| formula | space group | case | method | remark | result |
|---|---|---|---|---|---|
| AlB₂ | P6/mmm | at the r2SCAN equilibrium geometry | PBEsol + Boltzmann transport with a constant relaxation time | the same calculation in r2SCAN missed its lab check on Hall coefficients for a constant mean free path | ordinary Hall effect (OHE) coefficient in a weak a-axis magnetic field at 295 K (negative for electrons) -1.37 ×10⁻¹⁰ m³/C; 295 K low-field ordinary Hall coefficient (B along c, electrons negative, holes positive) 0.401 ×10⁻¹⁰ m³/C; direction-averaged initial slope dρ_H/dB of the ordinary Hall resistivity at 295 K (negative if electron-like) -0.778 ×10⁻¹⁰ m³/C |
| amorphous TiO₂ with 4.1×10¹⁴ OH/cm² | - | bis(ethylcyclopentadienyl)ruthenium adsorbed on a full inhibitor layer of bis(dimethylamino)dimethylsilane (bound by SiMe2(NMe2)2 + H* → SiC4H12N* + C2H7N; 2.0 per nm²), 1.46 nm² slab cell, gas phase at 10 Pa | transition-state theory on HSE06-D3(BJ)//r²SCAN+rVV10 | not checked against measurements; one patch of a glass that a learned potential made; with estimated vibrations | log10 θ_eq of the intact molecule at 250 °C, neglecting reactions -6.6 |
| dissociation of Al(acac)Cl* into Al(acac)* and Cl* on Al/Rh-terminated RhAl(110) | - | acac: acetylacetonate | r²SCAN+rVV10//rev-vdW-DF2 | this method puts whole depositions too far uphill | ΔE_rxn (species adsorbed separately) 0.21 eV |
| gaseous BH(OH2) | - | name: aquahydridoboron | CCSD(T)//ωB97X-D3(BJ) | not checked against measurements; more diffuse functions might bind the anion more | vertical detachment energy (VDE) of the anion as a loosely bound fragment complex -0.07 eV |
| reaction CH₃CH* → CH₃* + CH* on Si-terminated PtSi(011) (axes b < a < c) | - | - | r²SCAN+rVV10//rev-vdW-DF2 | not checked against measurements; the surface itself rearranges | ΔE_rxn (species adsorbed separately) -0.18 eV |
| MgO | Fm3̄m | Na substitutional on Mg, q = -1, without phonon-carrier scattering | r²SCAN + T-matrix and Boltzmann transport | this method missed its lab check on dopants that give free carriers; the defect's scattering is probably a little low | lattice thermal conductivity at 300 K for a defect concentration of 1 × 10¹⁷ cm⁻³ 53.8 W/m·K; lattice component of the thermal conductivity at 300 K with 1 × 10¹⁸ defects per cm³ 53.7 W/m·K; κ_ph (T = 300 K, n_def = 1 × 10¹⁹ cm⁻³) 53.4 W/m·K; lattice heat conductivity for 1 × 10²⁰ defects per cubic centimetre at 300 K 50.1 W/m·K; κ_ph (T = 300 K, n_def = 1 × 10²¹ cm⁻³) 36.0 W/m·K |
| indium zinc oxide (amorphous, 2 In per 1 Zn) | - | O atom (bonded to 1 In and 3 Zn; 3.28 Å from the defect) at an O vacancy (charge 0; the missing O was bonded to 3 In; nearest metals In at 1.4 Å, In at 2.1 Å, In at 2.4 Å, In at 3.3 Å and In at 3.3 Å) | HSE06 on r²SCAN geometries | such values missed their lab check; a learned potential made the glass | ¹⁷O QCC (C_Q) 2.10 MHz |
| rutile TiO2 with 2 Zn for Ti and 4 Ta for Ti in 12 formula units | - | lowest arrangement found, stress-free, space group Cmm2, the ideal rutile cell's axes a ≤ b | DFT-PBEsol | not checked against measurements | unit-cell dimension a 4.660 Å; b-axis lattice constant 4.660 Å; unit cell parameter c 3.018 Å; cell volume per formula unit 32.77 Å^3; max. cell-angle deviation from 90° 0.3 deg |
| methylated a-SiO₂ (SiOCH model) with 2.8 Si-CH₃ and 1.4 OH per nm² | - | reaction C-H* + RuO4 → C-(RuO4·H)* at a full inhibitor layer of butyl(dimethylamino)dimethylsilane (bound by SiMe2(nBu)(NMe2) + H* → SiC6H15* + C2H7N; 0.7 per nm²), in-plane cell area 1.45 nm² | optB88-vdW//r²SCAN+rVV10 | not checked against measurements; one patch of a glass that a learned potential made; the slab may have a lower form | ΔE‡ relative to the separated reactants 0.82 eV; E_TS − E_IS, with the adsorbed state as initial state (IS) 1.37 eV; transition-state destabilization by the inhibitor (positive if raised), inhibited minus uninhibited surface at their respective best sites 0.13 eV; final-state energy with products adsorbed, relative to reactants at infinite separation -0.65 eV |
| hcp Ru(0001) / D022 Al3Ta(112) junction | - | stack order bottom → top, 13:3 coincidence-lattice match, strained by at most 2%, twist angle 21° between consecutive crystals' close-packed rows | PBEsol with spin–orbit coupling + Landauer transport | the same calculation in r2SCAN missed its lab check on sharp joins of pure metals; an idealized interface; sensitive to the cell, as the crystal has few channels | resistance–area product (RA) 8.77 fΩ m²; mean electron reflection probability for incidence from the lower Ru 95.6 %; mean electron reflection probability for incidence from the upper Al₃Ta 30.9 %; G/A (Landauer) 0.07209 ×10¹⁵ S/m² |
| intact In–O bond near the amorphous Al₂O₃/amorphous InGaZnO₄ interface | - | 2.0 Å into the amorphous InGaZnO4 from interface 1, total charge 0, reaction: In-O + NH3 → In-NH2 + H-O | DFT-HSE06 | one path at one site in one model; the bonds that change differ from those named; an end point may not be fully relaxed; more than one step, with one saddle converged; not checked against measurements | activation energy of the forward reaction 0.91 eV |
| cyclo[CH2CH2CH2CH2CH2] adsorbed on Co/Si-terminated CoSi(100) | - | - | optB88-vdW//rev-vdW-DF2 | the same calculation in rev-vdW-DF2 missed its lab check | adsorption energy ΔE_ads (exothermic negative) -0.70 eV; ΔE_form (ref. CH₄(g) and H₂(g)) 2.77 eV |